Calculated properties

| crystal | symmetry | theory | m_e* [m_e] |
|---|---|---|---|
| FrKF2 | #166 | r2SCAN+D3(BJ) | 0.39 |